First-principles data

When a Ga$_{As}$-Te$_{As}$ pair in zinc-blende GaAs (F$\bar{4}$3m, no. 216) (charge 0, spin 1/2, about Cs symmetry, nucleus: Te with 4 Ga at 2.67 to 2.77 Å, part of the defect, 3.94 Å from the atom with the most spin) is calculated with HSE06 hybrid DFT (remark: the isotropic part lacks core polarization; in a test radical the isotropic part was over 25% off the all-electron value), the ¹²⁵Te isotropic hyperfine parameter a is -186 MHz and the anisotropic ¹²⁵Te hyperfine constant b (A∥ = a + 2b) is -56.9 MHz. When a Te$_{P}$-V$_{Ga}$ pair in 3C-GaP (charge -1, spin 1/2, about Cs symmetry, nucleus: Te with 3 Ga at 2.60 to 2.63 Å, part of the defect, 3.59 Å from the atom with the most spin) is calculated with HSE06 hybrid DFT (remark: rough, as it's sensitive to the k-mesh; the isotropic part lacks core polarization; in a test radical the isotropic part was over 25% off the all-electron value), the ¹²⁵Te isotropic hyperfine parameter a is -95.0 MHz and the anisotropic ¹²⁵Te hyperfine constant b (A∥ = a + 2b) is -15.6 MHz.